According to HSE06 at r2SCAN's lattice, a silicon-for-hafnium substitution complexed with a tungsten-for-hafnium substitution (Si_Hf–W_Hf) in baddeleyite-type hafnium oxide (charge +2, C1 symmetry, local vibrational mode: the 2nd highest of 2, mainly a stretch of O-Si) (remark: its lab check passed, but had no case like this) has a vibrational frequency in the harmonic approximation of 877 1/cm. According to r2SCAN ΔSCF, a carbon-for-aluminum substitution complexed with an oxygen vacancy defect (C_Al–Vac_O) in α-alumina (charge +1, atom: O with 1 C at 1.34 Å and 2 Al at 1.96 to 2.24 Å, 1.3 Å from the defect) (remark: such values missed their lab check) has an O 1s core-level shift relative to the perfect crystal of 1.97 eV, an initial-state contribution to the O 1s core-level shift relative to the perfect crystal of 2.37 eV and a screening contribution to the O 1s binding-energy shift with respect to the pristine crystal of -0.40 eV. At the ωB97M-V//PBE0-D3(BJ) level, the gas-phase reaction Al(vinyl)Cl2 → AlCl2 + vinyl (remark: not checked against measurements) shows a bond dissociation energy at 298 K (as an enthalpy) of 390.9 kJ/mol, a reaction Gibbs energy, Δ_rG, at T = 298 K and p = 1 bar of 340 kJ/mol, a reaction Gibbs energy, Δ_rG, at T = 500 K and p = 1 bar of 305 kJ/mol and a reaction Gibbs energy, Δ_rG, at T = 700 K and p = 1 bar of 270 kJ/mol. According to HSE06 (partly with r2SCAN force constants) + T-matrix and Boltzmann transport, Pt on Zn's site in ZnInGaO4 in R3m (ordered model, charge +2, 2 unpaired electrons, no free-carrier scattering, 1e20 defects/cm³, 300 K, relaxation-time approximation) (remark: the same calculation in r2SCAN missed its lab check on dopants that give free carriers; the defect's scattering is probably a little low; leaves out scattering by the defect's spin or reorientation; the real, disordered material conducts heat much less well) has a cut-off frequency below which phonon modes account for 50% of the lattice heat conduction of 1.4 THz and a phonon mean free path at 50% cumulative thermal conductivity of 160 nm.